SnSeS [P6_3mc, no. 186] by r²SCAN+rVV10 → volume 24.6 Å³ per atom
ZrNi6In intermetallic [P4/mmm, no. 123] by r2SCAN meta-GGA → magnetisation 0.052 T, spin polarisation at Fermi level -72 %
C5H5NO5S [P2_12_12_1, no. 19] by HSE06 hybrid DFT → theoretical least direct gap 6.37 eV, theoretical band gap with spin-orbit coupling 6.25 eV
C13H14Cl2N4OZn [P2/c, no. 13] by r²SCAN+rVV10 → electron density of states mass 7.1 m_e, effective density of conduction states at 300 K 4.7e+20 per cm³, distance to the next conduction band 0.00 eV, hole mass 13 m_e, hole density of states mass 12 m_e, effective density of valence states at 300 K 1e+21 per cm³
TaMnRhGa intermetallic [F-43m, no. 216] by r²SCAN + spin-orbit coupling → valence split off energy 0.070 eV, valence spin splitting 0.00 meV, conduction spin splitting 0.00 meV
AgGe4Te5 [I4/mmm, no. 139] by r²SCAN+rVV10 → permittivity at 633 nm (ε1) -26, permittivity at 633 nm (ε2) 42
Ta2NiAl intermetallic [P4mm, no. 99] by r2SCAN meta-GGA → field gradient Vzz (Ni) -0.92 ×10²¹ V/m², field gradient's asymmetry (Ni) 0.00, quadrupole coupling size (Ni) 3.60 MHz, highest NQR line (Ni) 1.80 MHz, field gradient Vzz (Al) -0.81 ×10²¹ V/m², field gradient's asymmetry (Al) 0.00
Pd3In8Ga intermetallic [Pm-3m, no. 221] by r2SCAN meta-GGA → permittivity at 633 nm (ε1) -16, permittivity at 633 nm (ε2) 27